Computed values

Compound & Symmetry & Method & net magnetic moment μ [μ_B/atom] \\
\hline
Pd8 Si1 & I4/mmm & r2SCAN+rVV10 & 0.00 \\